Computed values

[r²SCAN on HSE06 geometries] zinc-blende Si₀.₅Ge₀.₅ (F4̄3m), Ag at the Si position (Ag_Si), an ordered alloy, charge -2, spin 1/2, about C1 symmetry, nucleus: Si with 4 Ge at 2.39 to 2.41 Å, 2.39 Å from the atom with the most spin (remark: the isotropic part lacks core polarization): isotropic ²⁹Si hyperfine parameter A_iso = -13.2 MHz, A_dip(²⁹Si) (A∥ = A_iso + 2A_dip) = -2.89 MHz
[r²SCAN] niobium diboride (NbB₂) (P6/mmm), F bound to the Nb vacancy, 1-fold B-coordinated F, matrix B moved away from the lattice positions (remark: the real crystal is probably full of vacancies, unlike this ideal one): Bader charge on F = -0.94 e, V_Bader(F) = 8.3 Å^3
[RPBE//rev-vdW-DF2] *SiH₃CH₃ decomposition to *CH₃ + *SiH₃ over the Si-terminated (110) facet of Mo₃Si already covered by 7.4 Br adatoms per nm², slab area 1.35 × 10⁻¹⁴ cm² per cell (remark: the layer rearranges into a higher form than its reference, and a lower one may exist; an adsorbed state may be short-lived; the top lies below the separated reactants or products): reverse activation barrier from the separately adsorbed products = -0.08 eV
[RPBE//rev-vdW-DF2] CH₃C(CH₃)CH₃(ads) → CH₃C(CH₂)CH₃(ads) + H(ads) on tetragonal WSi₂(112) (Si termination, Si precoverage 14.5 nm⁻²), slab area 1.24 × 10⁻¹⁴ cm² per cell (remark: the surface itself rearranges; the layer rearranges into a lower form than its reference; an adsorbed state may be short-lived; the search may have missed a lower arrangement of the layer): ETS − EIS, with the adsorbed reactant as initial state = 1.81 eV
[r²SCAN] fluorine interstitial defect in amorphous In-Ga-Zn oxide of metal composition In:Ga:Zn = 1:1:2, site where it relaxes to a fluoride ion in charge state -1, d(F–Zn) = 1.95, 2.47 Å, d(F–Ga) = 2.00 Å, EF = E_CBM, μ_F = ½E(F₂) (remark: a learned potential made the glass; not checked against measurements; one site in one model): E_f (q = -1) = -2.87 eV
[harmonic transition-state theory on rev-vdW-DF2] reaction Ir(EtCp)(chd)* → Ir(chd)* + (EtCp)* on Ir(111) precovered with 5.6 CO per nm², 1.61 nm² cell, chd: 1,3-cyclohexadiene (remark: this method missed its lab check on clean surfaces' barriers; DFT didn't follow the whole path; the saddle is mainly another motion than the bond's breaking; may be too fast, as any rise to the separated fragments isn't counted): log₁₀ of the forward rate constant kf (s⁻¹) at 200 °C = 5.4, log₁₀ of the forward rate constant kf (s⁻¹) at 300 °C = 6.3, log₁₀ of the forward rate constant kf (s⁻¹) at 400 °C = 7.0
[r²SCAN-D4//ωB97X-D3(BJ)] gas-phase addition Mo((CH3)3CN)2Cl2 + H2 → MoH((CH3)3CNH)((CH3)3CN)Cl2 (remark: not checked against measurements): enthalpy change of the reaction at 298 K = 19.3 kJ mol⁻¹
[HSE] indium gallium zinc oxide (InGaZnO₄) (P2/m), Mg at the Zn position paired with a Zn antisite on the Ga site (Mg_Zn–Zn_Ga), ordered cation arrangement, net magnetization 1 μB (q = 0), 0 μB (q = -1) (remark: from an extrapolated curve; such barriers missed their lab check, and real ones can be far lower): nonradiative electron capture barrier in the Marcus approximation, charge state 0 before capture = 0.63 eV, classical activation energy for hole capture at charge -1, from the CC diagram = 0.00 eV, Marcus barrier for hole capture in charge state -1 = 0.02 eV
[HSE] an O vacancy with added F near the interface of HfO2 on Si(001), 1.1 Å into the amorphous HfO2 from interface 1, the upper (001) face of Si against HfO2 (remark: one site in one model; not checked against measurements): E_bind (isolated F atom reference, EF = E_VBM(Si), > 0 if bound) = 6.03 eV, Eb vs. free F atom (EF at Si midgap, positive if bound) = 5.47 eV
[HSE] 4H-carborundum, missing C atom paired with an interstitial H atom (V_C–Hᵢ), C_h site, net magnetic moment 1 μB at q = +2 and 0 μB at q = +1, not the lowest-energy form but a metastable one at q = +1 (remark: one charge is never the lowest (negative U)): mass-weighted structural difference ΔQ = (Σ mi ΔR_i²)^½ between charge states +2 and +1 = 1.83 amu^½ Å, maximum ionic displacement between the +2 and +1 charge states = 0.19 Å
[HSE06 on r²SCAN geometries] amorphous indium gallium oxide with an atomic In:Ga ratio of 1:2, In atom (bonded to 5 O; 3.64 Å from the defect) at an O vacancy holding two H (charge +2; as one H on metal and a hydroxyl; the missing O was bonded to 3 Ga; nearest metals Ga at 1.8 Å, Ga at 2.3 Å, Ga at 2.7 Å, Ga at 3.0 Å and Ga at 3.0 Å) (remark: such values missed their lab check, which had only other elements; a learned potential made the glass; the sign means little, as η is near 1): ¹¹⁵In quadrupolar coupling constant C_Q = 294 MHz
[r²SCAN] ZnO (P63mc) with Hf on 6.25% of the Zn sites (2.6×10²¹ cm⁻³), periodic array of neutral dopants, at the undoped r2SCAN lattice, site symmetry 3m, no spin-orbit coupling (remark: the same calculation in HSE06 missed its lab check; another form is close in energy, and other methods may prefer it): calculated Δ(EC − EV) of the pristine host with the same density n of jellium-compensated electrons = -0.115 eV, blue shift of the absorption edge of the undoped host at the same electron concentration in jellium = 2.667 eV, optical effective mass of the undoped host with the same number of electrons added in a jellium background = 0.705 m_0, bare plasma frequency ωp of the dopant-free host with equally many electrons in jellium = 3.22 eV
[HISS] oxygen vacancy near the HfSiO₄/Si(001) interface, 0.9 Å into the amorphous HfSiO4 from interface 1, the upper (001) face of Si against HfSiO4, total charge +1, reaction: among the atoms of Si-H-Si, a step that breaks Si-H and forms Si-Si, O-Hf and O-H (remark: one path at one site in one model; a more direct path may be much lower; not checked against measurements): forward activation energy = 1.62 eV, Ea,rev = 1.75 eV
[ωB97M-V/SMD//B3LYP-D4] aqueous reaction H2O2 + H10O7Si5 (SMILES O[Si]1(O)O[SiH2]O[SiH2]O[SiH2]O[SiH2]O1) → Si(OH)2(OOH)(OSiH2OSiH2OSiH2OSiH2OH), 1 mol dm⁻³ in pure water, undissociated forms, no explicit solvent (remark: checked against only a few measurements): ΔG_rxn at 25 °C = 48.8 kJ mol⁻¹, ΔE_elec of reaction = 3.1 kJ mol⁻¹
[r²SCAN+rVV10] α-cristobalite SiO₂(101) terminated by 4.9 non-geminal single silanol groups per nm², reaction O-Hf(NEt2)3* + H → O-Hf(NEt2)2* + HNEt2 (ligand's removal by a hydrogen atom; following O-H* + Hf(NEt2)4 → O-Hf(NEt2)3* + HNEt2; the grafted Hf is bonded to one O and one OH of the surface), slab model with a 1.63 nm² lateral cell (remark: not checked against measurements; a lower path may exist): activation energy from the start of the reaction path = 0.39 eV, ETS relative to separated reactants = 0.29 eV, reverse activation barrier measured from the adsorbed final state = 0.91 eV, maximum uphill energy along the full pathway through desorption, from any state to any later one = 0.66 eV
[HISS] beta-gallium sesquioxide (C2/m), S at the O position paired with an interstitial H atom (S_O–Hᵢ), O site with 3 Ga ligands, mean bond length 1.91 Å, net spin moment 1 μB when the charge is +2 and 0 μB when it is +1 (remark: one charge is never the lowest (negative U); the pair isn't bound at some charges; the host also self-traps holes; such barriers missed their lab check, and real ones can be far lower): classical activation energy for hole capture at charge +1, from the CC diagram = 0.01 eV, Marcus barrier for hole capture in charge state +1 = 0.01 eV